DFT results

Q: What does r²SCAN+rVV10 give for Cs1 In1 O4 Si1 (Pna2₁, No. 33)?
A: The net moment is 0.00 μB per atom.

Q: What does r²SCAN+rVV10 give for Au1 Bi1 Ra2 (Fm3̄m, No. 225)?
A: The net moment is 0.00 μB per atom.

Task: estimate the r²SCAN+rVV10 result for Be1 Na1 O4 P1 (P2₁/c, No. 14).
Answer: net moment 0.00 μB per atom

Q: What does DFT (r2SCAN) give for Ge2 Rh2 Sr1 (I4/mmm, No. 139)?
A: The net moment is 0.00 μB per atom.

Q: What does DFT (r2SCAN) give for Na2Sm2Hg2Tl3 (P-3m1) (remark: 4f moments left out)?
A: The net moment is 0.00 μB per atom.

Task: estimate the DFT (r2SCAN) result for Bi2 Pd2 Sb1 (R3m, No. 160).
Answer: net moment 0.00 μB per atom

Q: What does DFT (r2SCAN) give for O3-NaScO₂?
A: The net moment is 0.00 μB per atom.

Task: estimate the DFT (r2SCAN) result for CaTe3 (P3121).
Answer: net moment 0.00 μB per atom

Task: estimate the r²SCAN+rVV10 result for Pb1 Pd1 Po1 (P2₁3, No. 198).
Answer: net moment 0.00 μB per atom

Q: What does DFT (r2SCAN) give for C2 Ta1 W1 (P6₃/mmc, No. 194)?
A: The net moment is 0.00 μB per atom.

Q: What does r²SCAN+D4 give for GaAlSe2 (P-3m1)?
A: The net moment is 0.00 μB per atom.

Task: estimate the r²SCAN+rVV10 result for Ac1 Ga1 Si1 (P6̄m2, No. 187).
Answer: net moment 0.00 μB per atom

Q: What does DFT-PBE give for Ca1 Ge2 Tc2 (I4/mmm, No. 139)?
A: The net moment is 0.00 μB per atom.

Q: What does DFT-PBE give for Al3 La2 Ru1 (R3̄m, No. 166)?
A: The net moment is 0.00 μB per atom.

Q: What does DFT-PBEsol give for H6 Ta2 Y1 (I4/mmm, No. 139)?
A: The net moment is 0.00 μB per atom.

Q: What does r²SCAN+rVV10 give for Re1 Zr1 (Pm3̄m, No. 221)?
A: The net moment is 0.00 μB per atom.

Q: What does DFT-PBEsol give for ordered LiSn₀.₅Ge₀.₅O₂ (Cm, No. 8)?
A: The net moment is 0.00 μB per atom.

Q: What does r²SCAN+rVV10 give for Ba1 S3 Ti1 (Cmc2₁, No. 36)?
A: The net moment is 0.00 μB per atom.

Task: estimate the DFT (r2SCAN) result for Au2 Be2 Sc1 (I4/mmm, No. 139).
Answer: net moment 0.00 μB per atom

Q: What does r²SCAN+rVV10 give for Na1 P2 Sb1 Se6 (P2₁/c, No. 14)?
A: The net moment is 0.00 μB per atom.

Q: What does DFT (r2SCAN) give for Hf1 S1 (P6₃/mmc, No. 194)?
A: The net moment is 0.00 μB per atom.

Task: estimate the r²SCAN+rVV10 result for K3NbWO7 (P21/m).
Answer: net moment 0.00 μB per atom

Task: estimate the r²SCAN+rVV10 result for RbTlCrO4 (Pnma).
Answer: net moment 0.00 μB per atom

Q: What does DFT (r2SCAN) give for Cu1 Eu2 O4 (I4/mmm, No. 139)?
A: The net moment is 0.00 μB per atom.